1. YTaAg₃Ga₃ (P-4m2), +1.5% (110) biaxial strain: r2SCAN (remark: doubtful) DOS near EF (about ±0.2 eV) 0.475 states/eV per atom
2. ordered NbS₀.₅Se₁.₅ (P3m1): LDA DOS near EF (about ±0.2 eV) 0.914 states/eV per atom
3. Au₃Cu₄ (Imm2), -2% (001) biaxial strain: PBE DOS near EF (about ±0.2 eV) 0.279 states/eV per atom
4. W₂AuAl₅ (P4/mmm), at 15 GPa: PBE DOS near EF (about ±0.2 eV) 0.192 states/eV per atom
5. NbMo (Cmmm): WC DOS near EF (about ±0.2 eV) 0.604 states/eV per atom, average electron speed at the Fermi level 7.926 10⁵ m/s
6. ScTe2Sb3Se (R3m): r2SCAN (remark: doubtful) DOS near EF (about ±0.2 eV) 0.110 states/eV per atom
7. Mn₂CuCoGe₂ (P-6m2): PBEsol DOS near EF (about ±0.2 eV) 0.724 states/eV per atom, spin polarization near EF -14.27 %, maximum atom-resolved spin moment 2.816 μB
8. Hf2Ti2VN5 (I4mm): PBEsol DOS near EF (about ±0.2 eV) 0.469 states/eV per atom
9. CoPdNi (I4mm): LAK DOS near EF (about ±0.2 eV) 0.873 states/eV per atom, average electron speed at the Fermi level 3.443 10⁵ m/s, spin polarization near EF -71.42 %, maximum atom-resolved spin moment 2.185 μB
10. PtNiCu₃ (R3m), +3% biaxial (0001) strain at constant perpendicular cell length: PBEsol DOS near EF (about ±0.2 eV) 0.840 states/eV per atom, spin polarization near EF -47.28 %, maximum atom-resolved spin moment 0.463 μB, strain energy 30.38 meV per atom, average of the two in-plane principal stresses (tension taken as positive) 12.18 GPa
11. MgZrRuIn (P4mm), uniaxially strained by -1.5% along [110]: PBEsol DOS near EF (about ±0.2 eV) 0.533 states/eV per atom, average electron speed at the Fermi level 4.104 10⁵ m/s, strain energy 1.945 meV per atom, uniaxial stress (+ tensile, − compressive) -1.873 GPa
12. NbPbS₂ (P6₃/mmc): r2SCAN (remark: doubtful) DOS near EF (about ±0.2 eV) 0.357 states/eV per atom
13. TaNb₃C₂N₂ (R-3m): LDA DOS near EF (about ±0.2 eV) 0.408 states/eV per atom
14. MoReTe₄, free-standing 2D crystal: PBEsol DOS near EF (about ±0.2 eV) 0.362 states/eV per atom
15. B27-TiB, +1% (001) biaxial strain: PBE+rVV10L DOS near EF (about ±0.2 eV) 0.493 states/eV per atom
16. cubic Laves phase HfMo₂: LDA+SOC DOS near EF (about ±0.2 eV) 0.539 states/eV per atom
17. PbSiSb₂ (P3m1): PBE DOS near EF (about ±0.2 eV) 0.240 states/eV per atom, average electron speed at the Fermi level 7.980 10⁵ m/s
18. Fe3Co2Ni (P4/mmm): r2SCAN DOS near EF (about ±0.2 eV) 0.807 states/eV per atom, spin polarization near EF -66.43 %, maximum atom-resolved spin moment 3.131 μB
19. ordered Zn₀.₅Cd₀.₅S (P4/mmm): PBE (remark: doubtful) DOS near EF (about ±0.2 eV) 0.118 states/eV per atom
20. Fe₂Co₃Ni₃ (P-4m2): PBE DOS near EF (about ±0.2 eV) 0.778 states/eV per atom, spin polarization near EF -57.13 %, maximum atom-resolved spin moment 2.759 μB
21. Ga₂NAs (P3m1), +1.2% (0001) biaxial strain: PBEsol DOS near EF (about ±0.2 eV) 0.137 states/eV per atom, strain energy 2.796 meV per atom, average of the two in-plane principal stresses (tension taken as positive) 2.232 GPa
22. ScAs (Fm-3m), at 16 GPa: PBEsol DOS near EF (about ±0.2 eV) 0.136 states/eV per atom
23. full-Heusler FeCo₂In, +3% (001) biaxial strain: r2SCAN (remark: doubtful) DOS near EF (about ±0.2 eV) 0.589 states/eV per atom, spin polarization near EF -42.95 %
24. AuPb4 (Ccce): PBEsol+D3(BJ) DOS near EF (about ±0.2 eV) 0.523 states/eV per atom
25. CoPt3Ni2 (C2/m), +1.5% biaxial strain in the (001) plane: PBEsol DOS near EF (about ±0.2 eV) 1.269 states/eV per atom, spin polarization near EF -64.98 %, maximum atom-resolved spin moment 1.941 μB, strain energy 6.874 meV per atom, average of the two in-plane principal stresses (tension taken as positive) 5.476 GPa
26. rock-salt TiN: PBEsol DOS near EF (about ±0.2 eV) 0.400 states/eV per atom, average electron speed at the Fermi level 7.373 10⁵ m/s
27. PbSiAs₂ (R3m): PBE DOS near EF (about ±0.2 eV) 0.143 states/eV per atom
28. LiTaNCl (P-6m2): revPBE DOS near EF (about ±0.2 eV) 0.524 states/eV per atom
29. SbGa₄P₃As₂ (R3m): r2SCAN DOS near EF (about ±0.2 eV) 0.215 states/eV per atom
30. PbCu₂O₃ (Cmmm): PBEsol DOS near EF (about ±0.2 eV) 0.328 states/eV per atom
31. TiMoCSi (R3m), [11-20], [1-100] shear strain component = +2.4%: PBEsol DOS near EF (about ±0.2 eV) 0.776 states/eV per atom, average electron speed at the Fermi level 3.543 10⁵ m/s, strain energy 1.554 meV per atom, σ_shear 1.660 GPa
32. FeNi₃Si₂ (P-3m1), fixed PdNi₃Si₂ cell: PBE DOS near EF (about ±0.2 eV) 0.756 states/eV per atom, spin polarization near EF -18.59 %, maximum atom-resolved spin moment 1.808 μB